Calculated properties

At the PBEsol level, Pd1 Pt1 S2 in P-3m1, #164 shows a N(E) within ~0.2 eV of EF of 0.418 states/eV per atom.
According to r2SCAN, WMoSb2 in P-6m2 (-0.8% biaxial strain in the (10-10) plane) has a N(E) within ~0.2 eV of EF of 0.431 states/eV per atom and a mean magnitude of the group velocity on the Fermi surface of 5.672 10⁵ m/s.
At the TPSS level, orthorhombic NiGe in Pnma shows a N(E) within ~0.2 eV of EF of 0.293 states/eV per atom.
At the PBEsol+D3(BJ) level, Ag1 Cu1 Li1 S2 in I-4m2, #119 shows a N(E) within ~0.2 eV of EF of 0.550 states/eV per atom.
At the r2SCAN level, Mo2 N4 W1 Zr1 in P2/m, #10 (+2% biaxial strain in the (010) plane) shows a N(E) within ~0.2 eV of EF of 0.473 states/eV per atom, an energy relative to the unstrained structure of 17.15 meV/atom and an avg. in-plane stress (+ = tension) of 12.99 GPa.
At the PBE level, C1 Si3 in R3m, #160 shows a N(E) within ~0.2 eV of EF of 0.189 states/eV per atom and a mean magnitude of the group velocity on the Fermi surface of 6.493 10⁵ m/s.
According to PBEsol, C1 Cr1 Nb1 Si1 in R3m, #160 (+2% biaxial strain in the (0001) plane, other dimensions held) has a N(E) within ~0.2 eV of EF of 0.886 states/eV per atom, a mean magnitude of the group velocity on the Fermi surface of 2.581 10⁵ m/s, an electron spin polarization in an energy window around EF of -10.65 %, a largest single-site spin moment (m_max) of 0.562 Bohr magnetons, an energy relative to the unstrained structure of 11.88 meV/atom and an avg. in-plane stress (+ = tension) of 7.761 GPa.
According to revPBE, Cd1 Pd1 in P-6m2, #187 has a N(E) within ~0.2 eV of EF of 0.393 states/eV per atom, a mean magnitude of the group velocity on the Fermi surface of 8.129 10⁵ m/s, a GH of 23.78 GPa, an E_Hill of 65.53 GPa, a C11 of 96.33 GPa and a C12 of 73.86 GPa.
At the LDA level, Ce3 Hg1 in I4/mmm, #139 shows a N(E) within ~0.2 eV of EF of 3.745 states/eV per atom, a mean magnitude of the group velocity on the Fermi surface of 1.471 10⁵ m/s and a largest single-site spin moment (m_max) of 0.000 Bohr magnetons.
According to LAK, Cu2 Ni1 Sn1 in Cmcm, #63 has a N(E) within ~0.2 eV of EF of 0.433 states/eV per atom.
At the rev-vdW-DF2 level, S2 Se2 Sn1 W1 in P3m1, #156 shows a N(E) within ~0.2 eV of EF of 0.246 states/eV per atom.
At the PBE+SOC level, SnGe in F-43m (+1.5% shear strain between [110] and [001]) shows a N(E) within ~0.2 eV of EF of 0.059 states/eV per atom.
At the PBEsol level, Ni1 Ti2 in Fm-3m, #225 shows a N(E) within ~0.2 eV of EF of 1.767 states/eV per atom.
At the RPBE level, CsCl-type RhIn in Pm-3m, #221 shows a N(E) within ~0.2 eV of EF of 0.602 states/eV per atom and a mean magnitude of the group velocity on the Fermi surface of 3.886 10⁵ m/s.
According to r2SCAN, Co1 Cu1 Nb1 in Imma, #74 (+0.8% biaxial strain in the (001) plane) has a N(E) within ~0.2 eV of EF of 1.005 states/eV per atom, an electron spin polarization in an energy window around EF of 2.37 % and a largest single-site spin moment (m_max) of 1.419 Bohr magnetons.
At the PBEsol level, Ga1 Ge2 Sb1 Te5 in P3m1, #156 (+1.6% biaxial strain in the (0001) plane) (remark: doubtful) shows a N(E) within ~0.2 eV of EF of 0.252 states/eV per atom.
According to LDA, NbS2 in P-3m1 (+3% biaxial strain in the (0001) plane, other dimensions held) has a N(E) within ~0.2 eV of EF of 0.664 states/eV per atom and a mean magnitude of the group velocity on the Fermi surface of 4.170 10⁵ m/s.
According to PBE, nickel disilicide (NiSi₂) in Fm-3m, #225 has a N(E) within ~0.2 eV of EF of 0.298 states/eV per atom and a mean magnitude of the group velocity on the Fermi surface of 6.909 10⁵ m/s.
At the LAK level, Co1 Mn1 in P-6m2, #187 shows a N(E) within ~0.2 eV of EF of 1.270 states/eV per atom and a mean magnitude of the group velocity on the Fermi surface of 3.166 10⁵ m/s.
At the PBEsol level, Te3 V2 in R-3, #148 (-1% biaxial strain in the (0001) plane) shows a N(E) within ~0.2 eV of EF of 1.085 states/eV per atom, an electron spin polarization in an energy window around EF of 77.92 % and a largest single-site spin moment (m_max) of 1.978 Bohr magnetons.
At the PBEsol level, Ag3 Au3 Sn2 in R-3m, #166 shows a N(E) within ~0.2 eV of EF of 0.246 states/eV per atom.
According to LDA, H5 Mn4 in P-42m, #111 (on the lattice of Ti4H5) has a N(E) within ~0.2 eV of EF of 0.406 states/eV per atom, an electron spin polarization in an energy window around EF of -38.67 % and a largest single-site spin moment (m_max) of 3.125 Bohr magnetons.
According to PBEsol, Ag3 Pd1 in I4/mmm, #139 (+1.5% uniaxial strain along [001]) has a N(E) within ~0.2 eV of EF of 0.303 states/eV per atom and a mean magnitude of the group velocity on the Fermi surface of 9.672 10⁵ m/s.
At the rSCAN level, Li1 Mg2 Pd1 in Fm-3m, #225 shows a N(E) within ~0.2 eV of EF of 0.376 states/eV per atom and a mean magnitude of the group velocity on the Fermi surface of 8.865 10⁵ m/s.